Relaxed structures from a DFT study of interstitial Ru at the 90° Shockley partial in Si (Fd-3m)

They can include metastable forms and reference structures, such as a clean host or a free molecule. Learned potentials proposed many of the starting structures, and made any amorphous part.

The defect in the dipole's cell (RuSi576, charge +2), relaxed in r2SCAN:
577
Lattice="18.8433 -18.9121 -0.0004 21.0148 18.9121 -0.0003 0 0 15.3992" pbc="T T T"
Si 16.454 -12.982 0.042
Si 23.08 -12.992 0.046
Si 18.67 -12.2 0.038
Si 25.256 -12.16 0.039
Si 11.926 -9.848 0.027
Si 7.476 -6.656 0.049
Si 9.705 -5.789 0.045
Si 31.786 -2.834 0.023
Si 30.734 3.369 0.035
Si 30.717 5.79 0.029
Si 32.947 6.665 0.039
Si 26.256 9.061 0.004
Si 28.495 9.858 0.03
Si 15.167 12.173 0.026
Si 21.756 12.214 0.034
Si 17.343 13.007 0.032
Si 23.972 12.998 0.045
Si 21.007 -16.151 0.097
Si 16.56 -15.344 0.08
Si 9.695 -3.374 0.067
Si 5.071 -2.75 0.105
Si 35.36 2.768 0.087
Si 8.647 2.895 0.13
Si 4.345 3.566 0.101
Si 17.236 15.362 0.078
Si 23.872 15.36 0.086
Si 19.419 16.165 0.089
Si 31.587 -0.504 0.217
Si 37.958 -0.386 0.176
Si 2.488 0.403 0.184
Si 35.704 0.412 0.218
Si 4.742 -0.394 0.256
Si 9.091 0.617 0.531
Si 11.359 0.626 1.425
Si 28.619 -0.588 1.728
Si 15.737 -0.397 1.694
Si 24.617 0.413 1.749
Si 26.373 -3.626 1.82
Si 13.144 -3.475 1.825
Si 19.887 -3.541 1.836
Si 28.567 -2.93 1.844
Si 15.442 -2.743 1.823
Si 22.119 -2.736 1.833
Si 22.372 -0.383 1.789
Si 17.996 0.394 1.763
Si 18.283 2.744 1.82
Si 24.961 2.755 1.84
Si 11.776 2.909 1.784
Si 20.517 3.55 1.835
Si 27.262 3.493 1.841
Si 13.991 3.594 1.803
Si 14.054 5.933 1.845
Si 21.934 -9.851 1.921
Si 15.288 -9.835 1.926
Si 28.515 -9.799 1.87
Si 17.519 -9.055 1.917
Si 24.129 -9.051 1.913
Si 30.744 -6.809 1.892
Si 17.55 -6.69 1.878
Si 24.137 -6.711 1.876
Si 26.338 -5.953 1.858
Si 32.904 -5.957 1.943
Si 13.08 -5.855 1.878
Si 19.781 -5.902 1.873
Si 20.632 5.911 1.872
Si 27.334 5.87 1.893
Si 29.596 6.625 1.949
Si 16.26 6.703 1.865
Si 22.864 6.701 1.883
Si 9.685 6.797 1.863
Si 16.282 9.049 1.902
Si 22.9 9.066 1.919
Si 11.905 9.789 1.873
Si 25.131 9.849 1.931
Si 18.479 9.856 1.913
Si 17.693 -16.14 2.013
Si 19.894 -15.351 2.013
Si 13.086 -13.01 1.971
Si 19.78 -12.994 1.969
Si 15.314 -12.206 1.96
Si 21.979 -12.205 1.964
Si 10.812 -9.026 1.954
Si 10.824 -6.622 1.958
Si 6.321 -5.888 1.979
Si 32.799 -3.616 1.985
Si 6.247 -3.515 2.016
Si 34.951 -2.752 1.997
Si 8.468 -2.651 2.027
Si 31.946 2.686 2.006
Si 5.44 2.766 2.036
Si 34.177 3.532 2
Si 7.57 3.659 2.042
Si 7.505 5.99 1.972
Si 29.609 9.031 1.953
Si 18.44 12.213 1.952
Si 25.109 12.22 1.965
Si 20.642 13.004 1.963
Si 20.533 15.362 2.004
Si 22.735 16.152 2.017
Si 1.418 -0.399 2.102
Si 34.57 -0.406 2.14
Si 39.028 0.413 2.092
Si 5.811 0.419 2.204
Si 32.255 0.339 2.279
Si 8.089 -0.314 2.39
Si 12.372 -0.307 3.419
Si 14.664 0.403 3.596
Si 25.395 -2.753 3.747
Si 12.021 -2.648 3.741
Si 19.063 -0.398 3.702
Si 25.65 -0.399 3.672
Si 21.309 0.412 3.718
Si 27.901 0.383 3.678
Si 14.997 2.747 3.722
Si 17.218 3.536 3.747
Si 10.774 3.757 3.734
Si 18.63 -9.841 3.848
Si 25.219 -9.827 3.843
Si 20.844 -9.052 3.841
Si 27.418 -9.053 3.799
Si 14.163 -9.047 3.847
Si 14.192 -6.666 3.808
Si 20.871 -6.692 3.804
Si 27.413 -6.734 3.785
Si 29.634 -6.057 3.788
Si 16.444 -5.903 3.798
Si 23.083 -5.892 3.798
Si 29.639 -3.753 3.756
Si 16.543 -3.539 3.755
Si 23.177 -3.534 3.765
Si 18.802 -2.752 3.758
Si 28.371 2.709 3.784
Si 21.602 2.763 3.761
Si 23.863 3.553 3.769
Si 17.326 5.894 3.785
Si 23.97 5.916 3.807
Si 10.778 6.062 3.776
Si 13 6.732 3.776
Si 19.539 6.698 3.799
Si 26.223 6.683 3.821
Si 13.003 9.052 3.8
Si 19.573 9.06 3.834
Si 15.195 9.844 3.825
Si 21.789 9.85 3.847
Si 21.008 -16.152 3.946
Si 16.552 -15.348 3.927
Si 16.449 -12.987 3.89
Si 23.08 -12.993 3.896
Si 18.666 -12.203 3.887
Si 25.255 -12.161 3.89
Si 11.925 -9.846 3.878
Si 7.476 -6.657 3.897
Si 9.705 -5.789 3.894
Si 9.695 -3.374 3.916
Si 31.756 -2.868 3.945
Si 35.35 2.761 3.934
Si 30.721 3.393 3.91
Si 30.712 5.805 3.891
Si 32.945 6.668 3.892
Si 26.255 9.062 3.854
Si 28.495 9.856 3.878
Si 15.16 12.184 3.863
Si 21.757 12.212 3.882
Si 17.338 13.008 3.877
Si 23.974 12.997 3.894
Si 17.221 15.364 3.915
Si 23.874 15.358 3.933
Si 19.408 16.163 3.927
Si 5.073 -2.75 3.953
Si 37.93 -0.391 4.005
Si 2.493 0.403 4.03
Si 35.66 0.4 4.046
Si 8.648 2.894 3.98
Si 4.345 3.565 3.95
Si 4.746 -0.395 4.104
Si 31.276 -0.595 4.307
Si 9.093 0.617 4.38
Si 11.359 0.627 5.274
Si 29.058 -0.626 5.382
Si 15.736 -0.396 5.549
Si 22.378 -0.384 5.644
Si 17.995 0.395 5.62
Si 24.626 0.413 5.62
Si 11.776 2.909 5.634
Si 28.518 -9.799 5.721
Si 30.733 -6.79 5.718
Si 17.551 -6.69 5.729
Si 24.155 -6.695 5.726
Si 13.08 -5.854 5.728
Si 19.781 -5.901 5.724
Si 26.36 -5.928 5.706
Si 26.417 -3.59 5.675
Si 13.143 -3.474 5.675
Si 19.887 -3.54 5.689
Si 28.633 -2.912 5.66
Si 15.441 -2.742 5.673
Si 22.12 -2.736 5.688
Si 18.284 2.745 5.672
Si 24.961 2.759 5.694
Si 27.258 3.511 5.717
Si 13.99 3.592 5.654
Si 20.518 3.551 5.688
Si 14.055 5.93 5.696
Si 20.632 5.912 5.723
Si 16.259 6.704 5.71
Si 22.864 6.701 5.735
Si 9.686 6.797 5.713
Si 16.282 9.05 5.743
Si 11.903 9.806 5.719
Si 13.088 -13.012 5.821
Si 19.782 -12.992 5.817
Si 15.315 -12.207 5.81
Si 21.982 -12.2 5.813
Si 15.288 -9.835 5.776
Si 21.94 -9.844 5.77
Si 17.519 -9.054 5.768
Si 10.812 -9.023 5.805
Si 24.137 -9.04 5.763
Si 10.824 -6.62 5.808
Si 32.912 -5.974 5.795
Si 6.322 -5.888 5.827
Si 34.18 3.528 5.849
Si 27.331 5.884 5.751
Si 7.506 5.99 5.821
Si 29.594 6.637 5.808
Si 29.608 9.039 5.807
Si 22.901 9.066 5.769
Si 25.132 9.848 5.783
Si 18.479 9.855 5.759
Si 18.442 12.212 5.795
Si 25.11 12.219 5.815
Si 20.642 13.003 5.808
Si 20.532 15.362 5.844
Si 17.693 -16.14 5.857
Si 19.895 -15.35 5.86
Si 32.849 -3.64 5.852
Si 6.248 -3.516 5.864
Si 34.984 -2.755 5.857
Si 8.469 -2.651 5.876
Si 1.414 -0.4 5.939
Si 39.02 0.41 5.919
Si 31.956 2.665 5.859
Si 5.441 2.766 5.885
Si 7.571 3.659 5.892
Si 22.735 16.151 5.86
Si 34.613 -0.407 6.005
Si 5.817 0.42 6.05
Si 8.092 -0.315 6.239
Si 32.325 0.32 6.165
Si 12.367 -0.307 7.27
Si 28.06 0.315 7.373
Si 14.658 0.404 7.446
Si 25.758 -0.394 7.492
Si 27.42 -9.048 7.647
Si 27.421 -6.728 7.634
Si 29.642 -6.053 7.633
Si 16.444 -5.901 7.648
Si 23.093 -5.884 7.647
Si 29.646 -3.749 7.604
Si 16.542 -3.538 7.605
Si 23.198 -3.526 7.612
Si 18.799 -2.75 7.608
Si 25.422 -2.737 7.596
Si 12.02 -2.648 7.591
Si 19.072 -0.397 7.555
Si 21.326 0.411 7.575
Si 14.995 2.747 7.572
Si 28.402 2.665 7.618
Si 21.605 2.763 7.615
Si 17.216 3.539 7.596
Si 23.866 3.551 7.626
Si 10.773 3.756 7.584
Si 17.324 5.898 7.634
Si 10.778 6.061 7.627
Si 12.999 6.736 7.623
Si 19.538 6.7 7.648
Si 13.002 9.056 7.643
Si 16.455 -12.982 7.739
Si 23.082 -12.991 7.744
Si 18.671 -12.199 7.736
Si 25.256 -12.158 7.739
Si 11.927 -9.845 7.728
Si 18.635 -9.837 7.697
Si 25.223 -9.823 7.692
Si 14.165 -9.045 7.696
Si 20.85 -9.047 7.69
Si 7.475 -6.654 7.749
Si 14.192 -6.665 7.658
Si 20.879 -6.686 7.653
Si 9.704 -5.788 7.745
Si 30.719 5.804 7.74
Si 23.97 5.915 7.66
Si 26.222 6.686 7.679
Si 32.95 6.67 7.742
Si 19.573 9.06 7.682
Si 26.255 9.065 7.708
Si 15.202 9.83 7.672
Si 21.788 9.851 7.696
Si 28.494 9.862 7.731
Si 15.173 12.164 7.707
Si 21.758 12.213 7.729
Si 17.348 13 7.725
Si 23.974 12.998 7.742
Si 21.01 -16.151 7.792
Si 16.562 -15.343 7.775
Si 9.694 -3.373 7.766
Si 31.778 -2.885 7.795
Si 5.072 -2.751 7.8
Si 35.364 2.765 7.782
Si 8.647 2.894 7.83
Si 30.733 3.391 7.753
Si 4.346 3.567 7.798
Si 17.251 15.355 7.766
Si 23.873 15.359 7.78
Si 19.43 16.162 7.778
Si 4.748 -0.394 7.947
Si 37.966 -0.389 7.851
Si 2.497 0.404 7.866
Si 35.715 0.41 7.89
Si 31.339 -0.604 8.174
Si 9.089 0.617 8.232
Si 11.356 0.626 9.126
Si 29.101 -0.602 9.227
Si 15.732 -0.396 9.396
Si 26.44 -3.575 9.527
Si 13.142 -3.474 9.525
Si 19.891 -3.536 9.534
Si 28.661 -2.889 9.511
Si 15.439 -2.742 9.523
Si 22.125 -2.731 9.529
Si 22.43 -0.383 9.486
Si 17.99 0.397 9.464
Si 24.708 0.402 9.454
Si 18.281 2.747 9.521
Si 24.981 2.752 9.543
Si 11.775 2.908 9.484
Si 13.989 3.594 9.504
Si 20.516 3.553 9.538
Si 14.054 5.933 9.544
Si 15.293 -9.831 9.625
Si 21.945 -9.839 9.62
Si 28.519 -9.797 9.569
Si 17.523 -9.051 9.616
Si 24.142 -9.033 9.612
Si 30.741 -6.79 9.564
Si 17.554 -6.686 9.577
Si 24.163 -6.687 9.576
Si 32.929 -5.997 9.638
Si 13.079 -5.854 9.578
Si 19.786 -5.898 9.572
Si 26.369 -5.915 9.553
Si 27.282 3.481 9.555
Si 20.63 5.914 9.572
Si 27.342 5.864 9.595
Si 16.26 6.702 9.562
Si 22.862 6.702 9.585
Si 9.686 6.799 9.563
Si 16.284 9.046 9.596
Si 22.899 9.068 9.62
Si 11.905 9.806 9.566
Si 18.481 9.852 9.61
Si 25.129 9.851 9.634
Si 18.447 12.208 9.645
Si 17.703 -16.135 9.705
Si 19.903 -15.345 9.709
Si 13.096 -13.006 9.67
Si 19.787 -12.987 9.666
Si 15.322 -12.202 9.659
Si 21.987 -12.196 9.662
Si 10.813 -9.022 9.654
Si 10.824 -6.619 9.658
Si 6.319 -5.886 9.679
Si 32.886 -3.671 9.682
Si 6.245 -3.514 9.716
Si 35.01 -2.76 9.699
Si 8.466 -2.65 9.727
Si 31.975 2.671 9.701
Si 5.438 2.766 9.735
Si 34.194 3.536 9.696
Si 7.569 3.659 9.741
Si 7.506 5.991 9.671
Si 29.598 6.636 9.654
Si 29.609 9.039 9.655
Si 25.107 12.223 9.666
Si 20.647 13.001 9.659
Si 20.541 15.359 9.697
Si 22.742 16.151 9.712
Si 1.439 -0.397 9.784
Si 34.679 -0.405 9.834
Si 39.061 0.419 9.758
Si 5.806 0.419 9.902
Si 32.418 0.337 9.979
Si 8.085 -0.315 10.091
Si 12.368 -0.307 11.12
Si 28.114 0.313 11.283
Si 14.659 0.404 11.296
Si 29.699 -3.733 11.439
Si 25.409 -2.73 11.434
Si 12.02 -2.648 11.441
Si 19.073 -0.397 11.39
Si 25.79 -0.393 11.373
Si 21.326 0.41 11.4
Si 14.995 2.748 11.421
Si 17.215 3.54 11.447
Si 10.772 3.756 11.434
Si 18.637 -9.833 11.546
Si 25.225 -9.82 11.541
Si 14.167 -9.044 11.546
Si 20.851 -9.045 11.539
Si 27.424 -9.041 11.495
Si 14.193 -6.664 11.507
Si 20.88 -6.684 11.501
Si 27.427 -6.718 11.481
Si 29.65 -6.041 11.476
Si 16.445 -5.901 11.496
Si 23.094 -5.882 11.495
Si 16.544 -3.537 11.453
Si 23.19 -3.522 11.455
Si 18.802 -2.75 11.454
Si 28.416 2.669 11.481
Si 21.608 2.762 11.458
Si 23.871 3.547 11.468
Si 17.323 5.898 11.486
Si 23.972 5.913 11.505
Si 10.778 6.061 11.476
Si 12.999 6.736 11.473
Si 19.537 6.7 11.5
Si 26.226 6.678 11.519
Si 13.003 9.057 11.492
Si 19.572 9.061 11.535
Si 15.204 9.828 11.525
Si 21.787 9.852 11.548
Si 21.008 -16.149 11.645
Si 16.572 -15.337 11.624
Si 16.461 -12.976 11.589
Si 23.082 -12.989 11.595
Si 18.676 -12.195 11.585
Si 25.258 -12.156 11.588
Si 11.93 -9.842 11.577
Si 7.474 -6.655 11.599
Si 9.704 -5.788 11.595
Si 9.693 -3.374 11.616
Si 31.841 -2.898 11.613
Si 35.378 2.771 11.628
Si 30.746 3.397 11.594
Si 4.346 3.568 11.649
Si 30.725 5.808 11.585
Si 32.955 6.674 11.59
Si 26.256 9.06 11.553
Si 28.494 9.859 11.58
Si 15.179 12.16 11.561
Si 21.756 12.215 11.584
Si 17.353 12.997 11.575
Si 23.972 12.999 11.596
Si 17.254 15.35 11.619
Si 23.871 15.361 11.635
Si 19.435 16.161 11.628
Si 5.071 -2.749 11.654
Si 38.015 -0.386 11.684
Si 2.487 0.404 11.73
Si 35.792 0.423 11.705
Si 8.646 2.894 11.679
Si 4.742 -0.393 11.805
Si 31.484 -0.606 11.934
Si 9.088 0.617 12.081
Si 29.325 -0.675 13.011
Si 11.356 0.626 12.975
Si 15.738 -0.397 13.243
Si 28.609 -2.944 13.313
Si 22.393 -0.382 13.322
Si 17.998 0.395 13.309
Si 24.649 0.404 13.284
Si 11.774 2.908 13.334
Si 28.518 -9.797 13.416
Si 30.747 -6.789 13.403
Si 17.553 -6.686 13.426
Si 24.155 -6.695 13.425
Si 13.08 -5.854 13.428
Si 19.784 -5.899 13.42
Si 26.358 -5.921 13.4
Si 26.396 -3.583 13.364
Si 13.144 -3.474 13.374
Si 19.889 -3.538 13.383
Si 15.442 -2.742 13.372
Si 22.121 -2.733 13.377
Si 18.284 2.745 13.369
Si 24.972 2.749 13.391
Si 27.275 3.487 13.402
Si 13.989 3.594 13.353
Si 20.519 3.55 13.384
Si 14.054 5.933 13.394
Si 20.632 5.912 13.421
Si 27.337 5.867 13.442
Si 16.259 6.704 13.415
Si 22.864 6.701 13.432
Si 9.686 6.798 13.412
Si 11.906 9.804 13.415
Si 13.106 -12.994 13.519
Si 19.783 -12.99 13.518
Si 15.328 -12.194 13.509
Si 21.983 -12.199 13.513
Si 15.295 -9.826 13.475
Si 21.941 -9.843 13.47
Si 10.812 -9.024 13.504
Si 17.524 -9.049 13.466
Si 24.138 -9.04 13.461
Si 10.824 -6.621 13.507
Si 32.933 -5.995 13.49
Si 6.32 -5.887 13.529
Si 32.87 -3.67 13.536
Si 35.004 -2.761 13.547
Si 31.999 2.692 13.529
Si 34.209 3.553 13.544
Si 7.506 5.991 13.52
Si 29.596 6.631 13.5
Si 16.282 9.05 13.452
Si 29.609 9.035 13.504
Si 22.9 9.066 13.469
Si 25.131 9.848 13.481
Si 18.479 9.855 13.464
Si 18.442 12.212 13.502
Si 25.108 12.22 13.515
Si 20.642 13.005 13.514
Si 17.696 -16.137 13.561
Si 19.897 -15.348 13.563
Si 6.246 -3.515 13.567
Si 8.467 -2.651 13.577
Si 34.784 -0.395 13.64
Si 39.028 0.414 13.638
Si 5.439 2.767 13.586
Si 7.57 3.659 13.592
Si 20.534 15.364 13.556
Si 22.736 16.153 13.568
Si 1.418 -0.397 13.651
Si 32.585 0.388 13.709
Si 5.808 0.42 13.754
Si 8.086 -0.314 13.941
Si 12.371 -0.307 14.968
Si 27.911 0.332 15.128
Si 14.663 0.404 15.144
Ru 29.551 -1.496 15.217
Si 19.07 -0.398 15.243
Si 25.671 -0.396 15.213
Si 27.42 -9.051 15.344
Si 27.406 -6.728 15.331
Si 29.653 -6.121 15.348
Si 16.444 -5.902 15.347
Si 23.084 -5.891 15.344
Si 29.608 -3.837 15.296
Si 16.543 -3.538 15.303
Si 23.18 -3.533 15.308
Si 18.802 -2.751 15.305
Si 25.395 -2.744 15.291
Si 12.021 -2.648 15.291
Si 21.32 0.41 15.254
Si 28.392 2.65 15.321
Si 14.996 2.747 15.27
Si 21.604 2.762 15.308
Si 17.218 3.538 15.296
Si 23.865 3.55 15.315
Si 10.773 3.757 15.284
Si 17.325 5.896 15.336
Si 10.778 6.062 15.326
Si 12.999 6.737 15.323
Si 19.539 6.699 15.349
Si 13.002 9.058 15.343
Si 18.632 -9.838 15.397
Si 25.22 -9.825 15.391
Si 20.846 -9.05 15.389
Si 14.164 -9.047 15.396
Si 14.192 -6.666 15.357
Si 20.872 -6.689 15.351
Si 23.971 5.914 15.355
Si 26.224 6.681 15.368
Si 19.572 9.06 15.385
Si 15.2 9.837 15.382
Si 21.788 9.851 15.397
